dehydrated amorphous SiO<sub>2</sub> with 1.4 free OH groups per nm² and strained, exposed Si atoms, B2H6 adsorbed, cell footprint 1.45 nm², gas pressure set to 10 Pa
functional: transition-state theory on rev-vdW-DF2//r2SCAN+rVV10
remark: not checked against measurements; one patch of a glass that a learned potential made; the slab has a lower form
log10(equilibrium coverage) of the molecularly adsorbed species at 250 °C, as a fraction of sites and with reactions neglected: -7.0